{"formula": "Zn₂SnSiSb₂P₂", "sg": "#1", "xc": "B3PW91", "remark": "doubtful: it includes the strain energy of another functional's geometry", "energy of mixing from Zn2SnSiP4 and Zn2SnSiSb4 in the I-4 structure [meV/atom]": 34.00}